formula	space group	case	functional	remark	vacuum work function [eV]
intermetallic TiVSn	No. 139	(001) surface, slab thickness = 7.1 Å	HSE06	-	4.30
LaAuIn	-	(001) film, about 12 Å thick (on the ordered crystal's own axes)	HISS+SOC	-	3.10
niobium fluoride (NbF4)	No. 139	two-dimensional crystal, 3-layer	r2SCAN+rVV10	-	5.20
W2TiSiC4	P3m1	(11-20) surface, 6.4 Å film	r2SCAN+SOC	doubtful: the cells may differ in a second way, such as a distortion that only some of them made, so their differences needn't come from the stated change	4.50
intermetallic Fe6Pt5Ni	No. 71	(001) surface, slab thickness = 11.2 Å	r2SCAN	-	4.86
intermetallic Pd5CuIn4	No. 123	(110) surface, slab thickness = 6.8 Å	SOGGA	-	4.56
Ca2AlF8	-	(100) film, about 13 Å thick (on the ordered crystal's own axes)	r2SCAN	-	7.83
Sc3CF3	No. 148	two-dimensional crystal, 1 monolayer	rVV10	-	3.67
ordered YTe0.5S0.5	No. 194	(11-20) surface, slab thickness = 6.0 Å	LDA	-	3.35
full-Heusler TiNi2Sn	-	(110) surface, slab thickness = 8.5 Å	HSE06	-	4.40
intermetallic Sr2PtSn6	No. 164	(0001) surface, slab thickness = 18.0 Å	HSE06	doubtful: the cells may differ in a second way, such as a distortion that only some of them made, so their differences needn't come from the stated change	4.55
intermetallic MgY2Ga2	No. 127	(100) surface, slab thickness = 14.6 Å	r2SCAN+rVV10	-	3.30
intermetallic CrIr4	-	slab cut parallel to the (110) plane, film thickness ~8 Å, {210}-oriented with respect to the parent cubic axes	LDA	doubtful	5.31
Sc6PAs5	No. 12	(010) surface, slab thickness = 17.1 Å	PBEsol	-	4.33
barium indium phosphide (BaInP)	No. 62	(100) surface, slab thickness = 15.2 Å	PBEsol	-	3.56
Ag2CuAl2	R3m	(11-20) surface, 7.1 Å film	r2SCAN+rVV10	-	4.33
intermetallic Nb2W2Mo	No. 42	(110) surface, slab thickness = 9.1 Å	vdW-DF3-opt2	-	4.27
Pt2SSe3	-	Sb substituting for Se (site 5 of 6) in a sheet, 5.56% Sb	r2SCAN	doubtful	5.99
intermetallic Mn2Fe	No. 15	(001) surface, slab thickness = 3.9 Å	r2SCAN	-	5.11
intermetallic Hf2Ni2Ga	-	slab cut parallel to the (101) plane, thickness ≈ 12 Å, indices referred to the ordered cell, Pt substituted for the outermost Ni	r2SCAN	-	3.68
hexagonal Ni3Sn	-	(10-10) surface, slab thickness = 13.6 Å	WC	-	4.39
intermetallic CoPd4Al5	No. 123	(110) surface, slab thickness = 8.5 Å	HISS	doubtful	4.84
platinum silver oxide (PtAgO2)	No. 10	(001) surface, slab thickness = 14.0 Å	r2SCAN+SOC	-	5.58
intermetallic CrIr2	No. 189	(10-10) surface, slab thickness = 18.5 Å	PBEsol	-	5.07